Simulation summary

Task: estimate the r2SCAN+rVV10 result for Sn6SiS2O6 (space group R3m) (remark: doubtful: the cell and its end members may not have kept one structure).
Answer: energy of mixing from Sn6SiO8 and Sn6SiS8 in the F-43m structure 13.97 meV/atom

Q: What does r2SCAN+rVV10 give for Sn6SiS4O4 (space group F-43m, #216) (remark: doubtful: the cell and its end members may not have kept one structure)?
A: The energy of mixing from Sn6SiO8 and Sn6SiS8 in the F-43m structure is 73.18 meV/atom.